DFT results

Ir2AgMn9N3 (space group P-3m1)
functional: SevenNet-l3i5 (machine-learned potential)
G_Hill: 54.48 GPa
Hill Young's modulus E_H: 151.4 GPa
Γ-point frequency of the computational cell's topmost phonon branch: 728.0 cm^-1
enthalpy of mixing ΔH_mix from the Pm-3m end members Mn3IrN and Mn3AgN: -4.064 meV/atom
Poisson's ratio (Voigt–Reuss–Hill average): 0.390
isotropic aggregate V_P: 5.654 km s⁻¹

Bi2Sb2Se3Te3 (space group C2/m)
functional: PET-MAD-S 1.6+D3(BJ) (machine-learned potential)
G_Hill: 17.99 GPa
Hill Young's modulus E_H: 45.61 GPa

ordered Ba0.5Sr0.5Pb3 (space group Fm-3m)
functional: PET-OMAD-S (machine-learned potential)
G_Hill: 15.03 GPa
Hill Young's modulus E_H: 39.56 GPa
Γ-point frequency of the computational cell's topmost phonon branch: 114.5 cm^-1
Poisson's ratio (Voigt–Reuss–Hill average): 0.316
isotropic aggregate V_P: 2.389 km s⁻¹
aggregate shear-wave velocity V_S: 1.240 km s⁻¹

Bi2SeSI2 (space group Pmc21)
functional: PET-MAD-S 1.6 (machine-learned potential)
G_Hill: 6.28 GPa
Hill Young's modulus E_H: 16.15 GPa
Γ-point frequency of the computational cell's topmost phonon branch: 283.5 cm^-1
Poisson's ratio (Voigt–Reuss–Hill average): 0.286
isotropic aggregate V_P: 1.810 km s⁻¹
aggregate shear-wave velocity V_S: 0.991 km s⁻¹

Al2Ga3ScN6 (space group P3m1)
functional: PET-OMat-S (machine-learned potential)
G_Hill: 92.09 GPa
Hill Young's modulus E_H: 233.3 GPa
c11: 310.6 GPa
c12: 105.0 GPa
c13: 87.51 GPa
c33: 320.2 GPa

MoCr2B12 (space group Immm)
functional: SevenNet-0 (machine-learned potential)
G_Hill: 116.5 GPa
Hill Young's modulus E_H: 301.9 GPa
Γ-point frequency of the computational cell's topmost phonon branch: 947.4 cm^-1
enthalpy of mixing ΔH_mix from the Immm end members CrB4 and MoB4: 41.52 meV/atom

V2Cd2O7 (space group C2/m)
functional: CHGNet 0.3.0 (machine-learned potential)
G_Hill: 18.95 GPa
Hill Young's modulus E_H: 52.18 GPa
Poisson's ratio (Voigt–Reuss–Hill average): 0.377
isotropic aggregate V_P: 4.645 km s⁻¹
aggregate shear-wave velocity V_S: 2.065 km s⁻¹
elastic Debye temperature θ_D: 281.9 K

In2Cu2STe3 (space group C2)
functional: PET-MAD-S 1.6 (machine-learned potential)
G_Hill: 20.40 GPa
Hill Young's modulus E_H: 54.10 GPa
Γ-point frequency of the computational cell's topmost phonon branch: 276.9 cm^-1

ordered CaI1.5Br0.5 (space group C2/m)
functional: PET-OMat-S (machine-learned potential)
G_Hill: 8.20 GPa
Hill Young's modulus E_H: 20.71 GPa
Γ-point frequency of the computational cell's topmost phonon branch: 193.9 cm^-1
enthalpy of mixing ΔH_mix from the Pnnm end members CaBr2 and CaI2: 6.952 meV/atom
Poisson's ratio (Voigt–Reuss–Hill average): 0.263
isotropic aggregate V_P: 2.634 km s⁻¹

Ga3AlPSb3 (space group Pm)
functional: PBEsol
remark: doubtful
G_Hill: 31.48 GPa
Hill Young's modulus E_H: 79.78 GPa
Poisson's ratio (Voigt–Reuss–Hill average): 0.267
Vickers hardness predicted by an empirical model: 4.753 GPa
isotropic aggregate V_P: 4.471 km s⁻¹
aggregate shear-wave velocity V_S: 2.519 km s⁻¹

WTaGeSi3 (space group Amm2)
functional: PET-OMat-S (machine-learned potential)
G_Hill: 138.6 GPa
Hill Young's modulus E_H: 332.3 GPa
Poisson's ratio (Voigt–Reuss–Hill average): 0.199
isotropic aggregate V_P: 6.107 km s⁻¹
aggregate shear-wave velocity V_S: 3.746 km s⁻¹
elastic Debye temperature θ_D: 503.5 K

ordered CdTe0.25Se0.75 (space group P-43m)
functional: PET-MAD-S 1.6+D3(BJ) (machine-learned potential)
G_Hill: 14.21 GPa
Hill Young's modulus E_H: 38.69 GPa
enthalpy of mixing ΔH_mix from the F-43m end members CdTe and CdSe: 10.95 meV/atom
Poisson's ratio (Voigt–Reuss–Hill average): 0.362
isotropic aggregate V_P: 3.404 km s⁻¹
aggregate shear-wave velocity V_S: 1.585 km s⁻¹

SnTi2Si3O12 (space group P1)
functional: SevenNet-0+D3(BJ) (machine-learned potential)
G_Hill: 16.55 GPa
Hill Young's modulus E_H: 38.32 GPa
Γ-point frequency of the computational cell's topmost phonon branch: 1068 cm^-1
enthalpy of mixing ΔH_mix from the P2 end members TiSiO4 and SnSiO4: -3.562 meV/atom
Poisson's ratio (Voigt–Reuss–Hill average): 0.158
isotropic aggregate V_P: 3.721 km s⁻¹

Cd2Mg7ZnTe10 (space group Pm)
functional: SevenNet-l3i5 (machine-learned potential)
G_Hill: 11.91 GPa
Hill Young's modulus E_H: 31.89 GPa
Γ-point frequency of the computational cell's topmost phonon branch: 237.9 cm^-1
enthalpy of mixing ΔH_mix from the R3m end members CdZn4Te5 and CdMg4Te5: 2.428 meV/atom

In2AlGaO6 (space group R3)
functional: LDA
G_Hill: 88.35 GPa
Hill Young's modulus E_H: 232.5 GPa
Γ-point frequency of the computational cell's topmost phonon branch: 664.5 cm^-1
enthalpy of mixing ΔH_mix from the R32 end members InAlO3 and InGaO3: -1.187 meV/atom
Poisson's ratio (Voigt–Reuss–Hill average): 0.316
isotropic aggregate V_P: 7.049 km s⁻¹

InSb-I
functional: revPBE+D3(BJ)
remark: doubtful
G_Hill: 15.36 GPa
Hill Young's modulus E_H: 41.35 GPa
c11: 59.43 GPa
c12: 37.57 GPa
c44: 19.29 GPa
Poisson's ratio (Voigt–Reuss–Hill average): 0.346
measured: shear modulus = 24.2 GPa (zincblende, isotropic polycrystal average), Young's modulus = 61.9 GPa (zincblende, isotropic polycrystal average), C11 = 67.2 GPa (ZnS type, single crystal, adiabatic), C12 = 36.7 GPa (single crystal, 298 K, adiabatic), C44 = 30.71 GPa (single crystal, 300 K), Poisson's ratio = 0.27 (sphalerite)